PBEsol ΔSCF on r2SCAN+rVV10 geometries predicts that a surface Zr atom (bonded to 6 O, and to O of the adsorbate; 1.2 Å below the adsorbate-free surface's top heavy atom) beside intact adsorbed AlMe2(OiPr) on hydroxylated monoclinic ZrO2(-111), with 4.5 bridging OH per nm² (coverage 0.75 per nm²) (remark: its lab check passed, but had no case like this; a bond of the surface opens; less sure for a transition metal in a compound) has an E_B(Zr 3d5/2) − E_B(substrate Zr 3d5/2) of 0.17 eV.